With PBE+D2, we obtain for rhombohedral ordered InP₀.₅As₀.₅ (space group R3m) (remark: doubtful: it includes the strain energy of another functional's geometry) an energy relative to the R-3m phase of -69.52 meV per atom.

Calculations on tetragonal SnHfO₄ (space group I4₁/a) with MACE-MPA-0 (machine-learned potential) yield an energy relative to the R-3m phase of -69.33 meV per atom.

Calculations on hexagonal ordered Si₀.₅Sn₀.₅ (space group P6₃mc) with GFN1-xTB (tight binding) yield an energy relative to the R-3m phase of 150.1 meV per atom.

Calculations on cubic ordered Mg₀.₇₅Zn₀.₂₅O (space group Pm-3m) with PET-OMat-S+D3(BJ) (machine-learned potential) yield an energy relative to the R-3m phase of -3.09 meV per atom.

With MS2, we obtain for rhombohedral Sb (space group R-3m) (relaxed from P21/m) (remark: doubtful: it includes the strain energy of another functional's geometry) an energy relative to the R-3m phase of 23.24 meV per atom.

Calculations on hexagonal ScHO₂ (space group P6₃/mmc) with r²SCAN+D3(BJ) yield an energy relative to the R-3m phase of 2.34 meV per atom.

Calculations on tetragonal Ga₂Ca (space group I4₁/amd) with r2SCAN (remark: doubtful: it includes the strain energy of another functional's geometry) yield an energy relative to the R-3m phase of -137.3 meV per atom.

Calculations on ScAlN2 (space group Pna21) with PBE yield an energy relative to the R-3m phase of -13.66 meV per atom.